Calculated properties

LDA (VWN) run on delafossite PdCoO2 [R-3m], +1% uniaxial strain along [0001] finished: electronic DOS in a window of about ±0.2 eV centered on the Fermi energy = 0.205 states/eV per atom, average electron speed at the Fermi level = 4.314 10⁵ m/s
SCAN+rVV10 run on WVSe2Te2 [No. 156] finished: electronic DOS in a window of about ±0.2 eV centered on the Fermi energy = 0.135 states/eV per atom, spin polarisation of the electronic states near the Fermi level = -20.27 %, highest spin moment of any atom = 1.103 μ_B
HSE06 hybrid DFT run on ScRhNiHg [No. 216] finished: electronic DOS in a window of about ±0.2 eV centered on the Fermi energy = 0.503 states/eV per atom, average electron speed at the Fermi level = 3.908 10⁵ m/s, elastic stiffness coefficient c11 = 123.2 GPa, elastic stiffness coefficient c12 = 157.3 GPa, elastic stiffness coefficient c44 = 63.37 GPa
r2SCAN meta-GGA run on Sc4AsSb2Bi [P2/m], -1.2% biaxial strain in the (001) plane finished: electronic DOS in a window of about ±0.2 eV centered on the Fermi energy = 0.151 states/eV per atom, elastic strain energy = 2.604 meV per atom, average in-plane normal stress (+ tensile, − compressive) = -1.450 GPa
r2SCAN meta-GGA run on WAs2 [P6422] finished: electronic DOS in a window of about ±0.2 eV centered on the Fermi energy = 0.448 states/eV per atom
rVV10 run on Mg2Cu3S4Te [No. 160], +1.5% [0001] uniaxial strain finished: electronic DOS in a window of about ±0.2 eV centered on the Fermi energy = 0.649 states/eV per atom
DFT (PBEsol) run on Ta4W2Ti3 [P-3m1], on the lattice of Ta4W2Mo3 finished: electronic DOS in a window of about ±0.2 eV centered on the Fermi energy = 1.397 states/eV per atom
mBEEF run on ScCu5 [No. 191] finished: electronic DOS in a window of about ±0.2 eV centered on the Fermi energy = 0.541 states/eV per atom
DFT (PBEsol) run on VPd [P4/mmm] finished: electronic DOS in a window of about ±0.2 eV centered on the Fermi energy = 0.923 states/eV per atom, average electron speed at the Fermi level = 3.923 10⁵ m/s, Hill-averaged shear modulus GH = 105.2 GPa, E_VRH = 272.6 GPa, elastic stiffness coefficient c11 = 433.8 GPa, elastic stiffness coefficient c12 = 78.23 GPa
WC run on CuAl5 [No. 12] finished: electronic DOS in a window of about ±0.2 eV centered on the Fermi energy = 0.372 states/eV per atom
HSE06 hybrid DFT run on BaAlAu2Zn [No. 119] finished: electronic DOS in a window of about ±0.2 eV centered on the Fermi energy = 0.429 states/eV per atom
WC run on Pd3InCu2 [No. 164] finished: electronic DOS in a window of about ±0.2 eV centered on the Fermi energy = 0.535 states/eV per atom
HSE06 hybrid DFT run on Heusler MnFe2Ga (remark: not the ground state) finished: electronic DOS in a window of about ±0.2 eV centered on the Fermi energy = 0.612 states/eV per atom, spin polarisation of the electronic states near the Fermi level = -64.69 %, highest spin moment of any atom = 4.045 μ_B
AM05 run on Ca2AuCu [No. 225] finished: electronic DOS in a window of about ±0.2 eV centered on the Fermi energy = 0.721 states/eV per atom, average electron speed at the Fermi level = 6.108 10⁵ m/s, Hill-averaged shear modulus GH = 21.85 GPa, E_VRH = 56.81 GPa, elastic stiffness coefficient c11 = 69.92 GPa, elastic stiffness coefficient c12 = 36.08 GPa
HSE06 hybrid DFT run on Mg2La2Pd [I4/mmm] (remark: doubtful) finished: electronic DOS in a window of about ±0.2 eV centered on the Fermi energy = 0.665 states/eV per atom
HSE06 hybrid DFT run on MoAl [No. 194] finished: electronic DOS in a window of about ±0.2 eV centered on the Fermi energy = 0.444 states/eV per atom, average electron speed at the Fermi level = 8.412 10⁵ m/s
optB86b-vdW run on In3AlSb2As2 [R3m] finished: electronic DOS in a window of about ±0.2 eV centered on the Fermi energy = 0.040 states/eV per atom
r2SCAN-L run on Ti2VB6 [No. 191] finished: electronic DOS in a window of about ±0.2 eV centered on the Fermi energy = 0.283 states/eV per atom
r2SCAN+rVV10 run on Hf2AlN [P63/mmc], on the lattice of Ti2AlN finished: electronic DOS in a window of about ±0.2 eV centered on the Fermi energy = 0.311 states/eV per atom
HSE03 run on Rh2Ni3 [Immm], -1.5% biaxial strain in the (100) plane, other dimensions held finished: electronic DOS in a window of about ±0.2 eV centered on the Fermi energy = 0.415 states/eV per atom, spin polarisation of the electronic states near the Fermi level = -47.74 %, highest spin moment of any atom = 1.134 μ_B, elastic strain energy = -11.54 meV per atom, average in-plane normal stress (+ tensile, − compressive) = -4.175 GPa
vdW-DF run on AuAg2In [No. 123] finished: electronic DOS in a window of about ±0.2 eV centered on the Fermi energy = 0.282 states/eV per atom, average electron speed at the Fermi level = 12.10 10⁵ m/s
DFT (PBEsol) run on Zr4InO2S [No. 187] finished: electronic DOS in a window of about ±0.2 eV centered on the Fermi energy = 0.603 states/eV per atom, Hill-averaged shear modulus GH = 76.53 GPa, E_VRH = 197.9 GPa, elastic stiffness coefficient c11 = 240.6 GPa, elastic stiffness coefficient c12 = 95.37 GPa, elastic stiffness coefficient c13 = 130.7 GPa
r2SCAN meta-GGA run on MgPt2In [P4/mmm] finished: electronic DOS in a window of about ±0.2 eV centered on the Fermi energy = 0.255 states/eV per atom, ħω_p (directional average) = 7.201 eV, in-plane Drude plasma frequency = 6.033 eV, ħω_p,c = 9.098 eV, direction-averaged ρλ = 12.07 10⁻¹⁶ Ω m², ρλ figure of merit for basal-plane transport = 17.14 10⁻¹⁶ Ω m²
r2SCAN-L run on CaAg3Ga [No. 107] finished: electronic DOS in a window of about ±0.2 eV centered on the Fermi energy = 0.421 states/eV per atom